{"formula": "CaAuN", "sg": "P4_2/mmc", "xc": "DFT (r2SCAN)", "magnetization M [μ_B/atom]": 0.0}
{"formula": "Rb2ZrBr6", "sg": "Fm-3m", "xc": "r2SCAN+rVV10", "largest principal effective mass of holes [m_0]": 1.48, "vertical energy spacing from the valence band edge to the next band below [eV]": 0.00, "minimum energy separation to the next conduction band for states near the CBM [eV]": 0.00, "smallest energy separation to the next band among states near the valence band maximum [eV]": 0.00, "average effective mass of the heavier carrier [m_0]": 1.81, "heavier-to-lighter carrier mean effective mass ratio": 1.23}
{"formula": "spinel CuZr2S4", "xc": "PBEsol, at 300 K with vibrations", "finite-temperature volume V at 300 K (DFT-PBEsol, vibrations included) [Å3/atom]": 19.61}
{"formula": "YCu2Sn2", "sg": "P4/nmm", "xc": "r2SCAN, from the optical spectrum", "ħω_p (Drude) [eV]": 4.81}
{"formula": "MnGeTe2", "sg": "P4/mmm", "xc": "r2SCAN+rVV10", "magnetization M [μ_B/atom]": 0.0}
{"formula": "BaW2TeO9", "sg": "P2_1", "xc": "DFT (r2SCAN)", "ε(0)": 19}
{"formula": "BaSmO(BO3)", "sg": "P-6m2", "xc": "hybrid DFT (HSE06)", "remark": "4f levels left out", "theoretical bandgap energy [eV]": 5.0}
{"formula": "defect chalcopyrite HgAl2Se4", "xc": "r2SCAN, with polar phonons by Feynman's polaron", "large-polaron mass m_pol (electrons) [m_0]": 0.226}
{"formula": "BaLa2SiN4", "sg": "I-42d", "xc": "DFT (r2SCAN)", "ε(0)": 61}
{"formula": "PdSe2Br6", "sg": "C2/m", "xc": "rev-vdW-DF2", "calculated density [g/cc]": 4.20, "formation energy with respect to competing phases [meV/atom]": 84}
{"formula": "KTm2PS2", "sg": "P-3m1", "xc": "hybrid DFT (HSE06)", "remark": "4f levels left out", "theoretical bandgap energy [eV]": 1.5}
{"formula": "MgRh2Ge", "sg": "Fm-3m", "xc": "a learned potential, Reuss's bound at 300 K, on a structure that the potential relaxed and DFT didn't", "bulk modulus in the Reuss approximation at 300 K computed with a machine-learned force field [GPa]": 176.5}